the electron-attachment-induced fragmentation of vapor-phase RuO2Br into RuOBr⁻ and neutral O was studied in CCSD(T)//ωB97X-D3(BJ) (remark: not checked against measurements; a large triples correction), where its thermochemical threshold energy at 0 K equals 2.70 eV.

Within r2SCAN + transition-state theory with a kT/h prefactor, a Si dangling bond (backed by two Si and one O) near the interface of SiO2 on Si(001) under 1.5% biaxial tension (0.7 Å into the Si from interface 2, total charge 0, reaction: Si• + H2 → Si-H + H) (remark: one path at one site in one model; the released atom ends up bonded, not free; the same calculation in HSE06 missed its lab check) is found to have a log10 of the zero-point-corrected forward rate per second (at 125 °C) of 8.6, a log10 of the zero-point-corrected forward rate per second (at 400 °C) of 10.6, a log10 of the zero-point-corrected reverse rate per second (at 125 °C) of 7.8 and a log10 of the zero-point-corrected reverse rate per second (at 400 °C) of 10.1.

Within r2SCAN+rVV10, monoclinic P21/c Hf0.5Zr0.5O2 with 3.12% cation-site Be doping and 1.56% of O sites vacant for charge compensation (film constrained in plane to the (001) net of the polar phase, biaxially strained by 0%, own lowest-energy orientation, alloy modeled by one Zr16Hf15BeO63 SQS) (remark: not checked against measurements) is found to have a mean static permittivity (at fixed strain) of 18.3, a static permittivity normal to the film (at fixed strain, with its long axis along the film's normal and its twofold axis in the film's plane) of 15.4, a mean optical permittivity of 4.69, a lowest principal static permittivity (at fixed strain) of 15.1, a middle principal static permittivity (at fixed strain) of 19.7 and a highest principal static permittivity (at fixed strain) of 19.9.

Mn on Zn's site at the coherent twin boundary on (111) in ZnTe [F-43m, no. 216] (rotation twin, q = 0) was studied in r2SCAN (remark: not checked against measurements), where its segregation energy (on the site nearest the fault plane, negative if bound) equals -0.012 eV and its change in the fault energy per 1% of sites (estimated for a dilute random solution) equals -0.1 mJ/m².